First-principles data

formula	case	method	Ce–O(carboxy) bond length, shortest [Å]	maximum Ce–O(carboxyl) bond distance [Å]	distance from Ce to the nearest coordinated water oxygen [Å]	length of the longest cerium–water bond [Å]
aqueous-phase [Ce(C<sub>3</sub>H<sub>3</sub>O<sub>4</sub>)(H<sub>2</sub>O)<sub>7</sub>]3+	tricapped trigonal prismatic, singlet, ligand bound by 2 carboxyl O, protonated at carboxyl O; ligand, in any protonation state: malonate	B3LYP-D4/C-PCM with no outer waters	2.175	2.475	2.459	2.518